First-principles data

| compound | space group | case | measured | method | result |
|---|---|---|---|---|---|
| Cu3O4 | C2/c, No. 15 | - | - | r2SCAN+U+rVV10 | D_calc 6.05 g cm⁻³ |
| ZnAgAsO4 | P6_3, No. 173 | - | - | DFT (r2SCAN) | D_calc 5.27 g cm⁻³; E_hull (compound itself excluded from the hull) 18 meV atom⁻¹; cohesive energy (E_coh) 3.87 eV per atom |
| C16H19 | P-1, No. 2 | - | - | r2SCAN+rVV10 | D_calc 1.22 g cm⁻³; E_hull (compound itself excluded from the hull) 29 meV atom⁻¹; cohesive energy (E_coh) 4.94 eV per atom |
| Nb9Ir2N8 | R3m, No. 160 | - | - | DFT (r2SCAN) | D_calc 10.03 g cm⁻³; E_hull (compound itself excluded from the hull) 88 meV atom⁻¹; cohesive energy (E_coh) 6.94 eV per atom; electronic density of states at the Fermi level N(E_F) 0.26 per eV per atom |
| MgLu2SiC | Cmcm, No. 63 | - | - | DFT (r2SCAN) | D_calc 7.31 g cm⁻³; E_hull (compound itself excluded from the hull) 91 meV atom⁻¹; cohesive energy (E_coh) 4.99 eV per atom; electronic density of states at the Fermi level N(E_F) 0.33 per eV per atom |
| mercury pyroantimonate pyrochlore | - | - | - | DFT (r2SCAN) | D_calc 8.94 g cm⁻³; E_hull (compound itself excluded from the hull) -58 meV atom⁻¹; cohesive energy (E_coh) 3.53 eV per atom |
| PdBa2 | P-3m1, No. 164 | - | - | DFT (r2SCAN) | D_calc 4.52 g cm⁻³; E_hull (compound itself excluded from the hull) -19 meV atom⁻¹; cohesive energy (E_coh) 3.18 eV per atom; electronic density of states at the Fermi level N(E_F) 0.46 per eV per atom |
| Fe4Sm3Ge13 | Pm-3n, No. 223 | without spin polarization | - | DFT (r2SCAN) | D_calc 7.84 g cm⁻³; electronic density of states at the Fermi level N(E_F) 0.434 per eV per atom |
| RuOsB2 | P-6m2 | - | - | DFT (r2SCAN) | D_calc 12.75 g cm⁻³; E_hull (compound itself excluded from the hull) -1 meV atom⁻¹; cohesive energy (E_coh) 7.01 eV per atom; electronic density of states at the Fermi level N(E_F) 0.23 per eV per atom |
| BaMg2Ga2N4 | P4/m | - | - | DFT (r2SCAN) | D_calc 5.26 g cm⁻³; E_hull (compound itself excluded from the hull) -23 meV atom⁻¹; cohesive energy (E_coh) 4.16 eV per atom |
| VCr3Ca4O16 | C222, No. 21 | - | - | r2SCAN+U | D_calc 3.13 g cm⁻³; E_hull (compound itself excluded from the hull) 57 meV atom⁻¹; electronic density of states at the Fermi level N(E_F) 0.10 per eV per atom |
| calcium-ferrite-type CaGa2O4 | Pnma | - | - | DFT (r2SCAN) | D_calc 5.61 g cm⁻³; E_hull (compound itself excluded from the hull) 0 meV atom⁻¹; cohesive energy (E_coh) 5.16 eV per atom |
| Th5Si4 | Pnma, No. 62 | - | - | DFT (r2SCAN) | D_calc 9.07 g cm⁻³; E_hull (compound itself excluded from the hull) 28 meV atom⁻¹; cohesive energy (E_coh) 6.05 eV per atom; electronic density of states at the Fermi level N(E_F) 0.80 per eV per atom |
| Zr2Si3As | Cmcm, No. 63 | - | - | DFT (r2SCAN) | D_calc 5.41 g cm⁻³; E_hull (compound itself excluded from the hull) 25 meV atom⁻¹; cohesive energy (E_coh) 5.45 eV per atom; electronic density of states at the Fermi level N(E_F) 0.20 per eV per atom |
| Pd2MgSb | Fm-3m, No. 225 | - | - | r2SCAN+rVV10 | D_calc 8.83 g cm⁻³; E_hull (compound itself excluded from the hull) 22 meV atom⁻¹; cohesive energy (E_coh) 3.97 eV per atom; electronic density of states at the Fermi level N(E_F) 0.29 per eV per atom |
| VNb3O10 | C2/c, No. 15 | - | - | DFT (r2SCAN) | D_calc 4.26 g cm⁻³; cohesive energy (E_coh) 6.51 eV per atom |
| SnInZnN3 | C222, No. 21 | - | - | r2SCAN+rVV10 | D_calc 6.71 g cm⁻³; E_hull (compound itself excluded from the hull) 19 meV atom⁻¹; cohesive energy (E_coh) 3.81 eV per atom |
| KB4O6 | R-3, No. 148 | - | - | DFT (r2SCAN) | D_calc 2.44 g cm⁻³; E_hull (compound itself excluded from the hull) 60 meV atom⁻¹; cohesive energy (E_coh) 6.34 eV per atom |
| Ca2SiB2O7 | P-421m | - | - | DFT (r2SCAN) | D_calc 3.31 g cm⁻³; E_hull (compound itself excluded from the hull) -1 meV atom⁻¹; cohesive energy (E_coh) 6.50 eV per atom |
| LaPdPt2 | R-3m | - | - | DFT (PBEsol) | D_calc 14.06 g cm⁻³; E_hull (compound itself excluded from the hull) 6 meV atom⁻¹; electronic density of states at the Fermi level N(E_F) 0.76 per eV per atom |
| LaAgOSe | P4/nmm | - | - | DFT (r2SCAN) | D_calc 7.07 g cm⁻³; E_hull (compound itself excluded from the hull) -46 meV atom⁻¹; cohesive energy (E_coh) 5.26 eV per atom |
| Ge2SeS2 | P21/c | - | - | DFT (r2SCAN) | D_calc 3.53 g cm⁻³; E_hull (compound itself excluded from the hull) 35 meV atom⁻¹; cohesive energy (E_coh) 3.54 eV per atom |
| AlCoFeGe | F-43m, No. 216 | - | - | DFT (r2SCAN) | D_calc 7.72 g cm⁻³; E_hull (compound itself excluded from the hull) 160 meV atom⁻¹; cohesive energy (E_coh) 4.35 eV per atom; electronic density of states at the Fermi level N(E_F) 0.19 per eV per atom |
| hafnium silicon telluride | P4/nmm, No. 129 | - | density = 8.47 g/cm³ (calculated from lattice parameters) | DFT (r2SCAN) | D_calc 8.04 g cm⁻³; E_hull (compound itself excluded from the hull) -9 meV atom⁻¹; cohesive energy (E_coh) 5.23 eV per atom; electronic density of states at the Fermi level N(E_F) 0.21 per eV per atom |